Task: estimate the r2SCAN (CP2K, on a learned potential's structure) result for a Σ13(134) molybdenum grain boundary decorated with one oxygen atom in each of interstitial voids 1 and 3.
Answer: area-specific resistance (ASR) 1.214 fΩ m²